Computed values

Q: What does SevenNet-0 (machine-learned potential) give for Cs$_{3}$AuO (space group Pm$\bar{3}$m) (remark: without LO-TO splitting)?
A: The top zone-centre optical mode is 114 cm-1.

Q: What does PBEsol give for Mn$_{3}$Co$_{4}$Si (space group I4/mmm)?
A: The mean atomic volume is 10.9 Å³ per atom.

Q: What does SCAN+rVV10 give for ZrHfS$_{3}$Se (space group P3m1)?
A: The calculated smallest valence-to-conduction band gap at the same k-point is 1.371 eV.

Q: What does r2SCAN-L give for Sb$_{4}$O$_{7}$ (space group P$\bar{1}$)?
A: The effective mass of electrons is 0.94 mₑ.

Task: estimate the PBEsol result for AgP$_{3}$O$_{6}$ (space group P2/m).
Answer: calculated smallest valence-to-conduction band gap at the same k-point 1.338 eV

Q: What does HSEsol give for TaRu$_{5}$Si$_{4}$ (space group P4/mmm) (at 8 GPa)?
A: The minimum optical phonon frequency ω$_{min}$ at the Γ point (imaginary modes negative) is 29.89 cm-1.

Task: estimate the PBEsol result for PtCuPTe$_{2}$ (space group Cmc2$_{1}$).
Answer: mean atomic volume 21.1 Å³ per atom

Q: What does PBEsol give for Ba$_{3}$Sc$_{2}$ZrS$_{5}$O$_{4}$ (space group P1)?
A: The orientationally averaged effective hole mass (harmonic average) is 0.823 mₑ, the G$_{VRH}$ is 35.72 GPa, the E$_{VRH}$ is 89.22 GPa, the maximum zone-centre phonon frequency ω$_{max}$ of the modelled cell is 671.2 cm-1, the Hill-averaged Poisson ratio is 0.249 and the longitudinal sound velocity v$_{l}$ (polycrystalline) is 4.864 km s⁻¹.

Q: What does PBEsol give for LiTaF$_{6}$ (space group C2/m) (on the lattice of LiVF6)?
A: The static dielectric constant is 6.0.

Q: What does r2SCAN+D3(BJ)-ATM give for kesterite-type Cu$_{2}$ZnGeTe$_{4}$ (-2% uniaxial strain along [100]) (remark: doubtful: so small a gap may close between the k-points)?
A: The calculated energy gap is 0.02 eV.

Q: What does HSE06 give for MoNi (space group Pmma) (on the lattice of MoIr)?
A: The minimum optical phonon frequency ω$_{min}$ at the Γ point (imaginary modes negative) is 22.49 cm-1.

Task: estimate the HSE06 result for Li$_{3}$VSe$_{2}$Te$_{2}$ (space group Cmm2) (on the lattice of Li3NbSe2Te2).
Answer: minimum optical phonon frequency ω$_{min}$ at the Γ point (imaginary modes negative) 38.84 cm-1

Task: estimate the PBEsol result for Zr$_{3}$InN (space group Pmmm).
Answer: mean atomic volume 18.2 Å³ per atom

Task: estimate the r2SCANh result for Sn$_{2}$Si$_{3}$ (space group C2/m).
Answer: calculated energy gap 0.81 eV

Task: estimate the PET-OMAD-S (machine-learned potential) result for TiMoInC (space group P$\bar{6}$m2).
Answer: B$_{0}$ 147 GPa

Q: What does HSE06 give for Cd$_{2}$Zn$_{2}$SeS$_{3}$ (space group C2)?
A: The calculated smallest valence-to-conduction band gap at the same k-point is 2.336 eV.

Experiment gives unstrained MgSiO3 (enstatite, Pbca) a thermal conductivity of 4.47 W/(m K) (293 K).
Task: estimate the PET-OMat-S+D3(BJ) (machine-learned potential) result for MgSiO$_{3}$ post-perovskite (+2% uniaxial strain along [010]).
Answer: orientation-averaged phonon thermal conductivity at room temperature 15.84 W m-1 K-1 and Tr(κ$_{L}$)/3 at room temperature with zero isotopic mass variance 16.09 W m-1 K-1

Q: What does PET-OMat-S+D3(BJ) (machine-learned potential) give for chalcopyrite ZnSnAs$_{2}$ (space group I$\bar{4}$2d) (-2.4% uniaxial strain along [001])?
A: The energy relative to the unstrained structure is 2.137 meV/atom and the uniaxial stress (tension positive) is -1.112 GPa.

Task: estimate the TPSSh result for KHBr$_{2}$ (space group R$\bar{3}$m) (-1.2% uniaxial strain along [1-100]).
Answer: mean atomic volume 38.6 Å³ per atom

Q: What does PET-MAD-S 1.6 (machine-learned potential) give for NiAs-type ScTe (remark: without LO-TO splitting)?
A: The top zone-centre optical mode is 221 cm-1.

Task: estimate the PET-OMAD-S (machine-learned potential) result for BaPdGaSi$_{2}$ (space group I4mm).
Answer: elastic stiffness coefficient c$_{44}$ 46.53 GPa, Hill-averaged Poisson ratio 0.279, longitudinal sound velocity v$_{l}$ (polycrystalline) 4.545 km s⁻¹, isotropic aggregate V$_{S}$ 2.516 km s⁻¹ and Debye temperature (elastic) 306.8 K

Task: estimate the PBEsol result for NaAsS2 (space group R-3m) (remark: without LO-TO splitting).
Answer: top zone-centre optical mode 289 cm-1

Task: estimate the MACE-MPA-0 (machine-learned potential) result for Ca$_{6}$InGaO$_{2}$ (space group Fm$\bar{3}$m).
Answer: Debye temperature (elastic) 353.3 K

Task: estimate the r²SCAN result for LaO$_{2}$ (space group C2/m).
Answer: calculated smallest valence-to-conduction band gap at the same k-point 4.143 eV

Experiment gives unstrained SiC (4H, P63mc) a band gap of 3.26 eV (indirect).
Task: estimate the AM05 result for SiC (space group Imm2) (-1.6% biaxial strain in the (100) plane).
Answer: calculated energy gap 0.58 eV

Task: estimate the PBEsol result for CsSrScI$_{6}$ (space group P312).
Answer: mean atomic volume 50.3 Å³ per atom

Q: What does MS0 give for Ti$_{3}$Te (space group Pm$\bar{3}$m)?
A: The mean atomic volume is 17.6 Å³ per atom.

Q: What does HSE06 give for CsCl-type RuSi (-2.4% uniaxial strain along [111]) (remark: without LO-TO splitting)?
A: The top zone-centre optical mode is 294 cm-1.

Task: estimate the r2SCAN+rVV10 result for TaRu3Co2 (space group P-6m2).
Answer: mean density of states in a window of roughly ±0.2 eV centred on E$_{F}$ 1.089 states/eV per atom, degree of spin polarisation around E$_{F}$ -0.33 % and maximum site-projected spin moment 1.786 Bohr magnetons

Task: estimate the PET-MAD-S 1.6 (machine-learned potential) result for Al5AsSb4 (space group I-4m2).
Answer: ΔH$_{f}$ -0.31 eV atom⁻¹

Task: estimate the vdW-DF result for pseudocubic Si3P4 (space group P-43m) (-0.75% biaxial strain in the (110) plane).
Answer: energy relative to the unstrained structure 1.236 meV/atom and half-trace of the in-plane stress tensor (compression negative) -1.270 GPa

Q: What does AM05 give for Sc$_{3}$Au$_{2}$Zn (space group P4/mmm)?
A: The ΔH$_{f}$ is -0.66 eV atom⁻¹.